Simulation summary

formula; system; method; remark; result
Cl interfacial diffusion along the coincidence boundary between Cu(111) and 3C-SiC(111) terminated by Si; 13:9 heterointerface supercell, azimuthal angle 13.9°, misfit strain of -1.4% and -1.4% accommodated in SiC; RPBE; "the same calculation in r2SCAN missed its lab check; an idealized interface"; "migration barrier of the pair of substitutional Cl and a vacancy on Cu sites (along [-101]) 2.25 eV; migration barrier of the pair of substitutional Cl and a vacancy on Cu sites (along [1-21]) 2.25 eV; migration barrier of the Cl interstitial or interstitialcy (along [-101]) 1.10 eV; migration barrier of the Cl interstitial or interstitialcy (along [1-21]) 1.10 eV"
Cl diffusion along the coincidence interface of Cu(111) with Ru(0001); matched at 13:12 surface cells, rotated by 16.1°, Ru strained by -2.7% and -2.7%; DFT-r2SCAN; "this method missed its lab check; an idealized interface"; "migration barrier of the pair of substitutional Cl and a vacancy on Cu sites (along [-101]) 1.56 eV; migration barrier of the pair of substitutional Cl and a vacancy on Cu sites (along [1-21]) 1.56 eV; migration barrier of the Cl interstitial or interstitialcy (along [-101]) 1.07 eV; migration barrier of the Cl interstitial or interstitialcy (along [1-21]) 1.07 eV"
Cl diffusion along the Σ13 (510)[001] symmetric tilt grain boundary in fcc Cu; -; RPBE; the same calculation in r2SCAN missed its lab check; "migration barrier of the pair of substitutional Cl and a vacancy on Cu sites (along [001]) 0.97 eV; migration barrier of the pair of substitutional Cl and a vacancy on Cu sites (along [1-50]) 2.09 eV; migration barrier of the Cl interstitial or interstitialcy (along [001]) 0.48 eV; migration barrier of the Cl interstitial or interstitialcy (along [1-50]) 1.53 eV"